Calculated properties

Formula  Space group  Theory  Heat of formation [eV/atom]
AuCs<sub>5</sub>O<sub>2</sub>Te  #123  SevenNet-l3i5 (machine-learned potential)  -1.0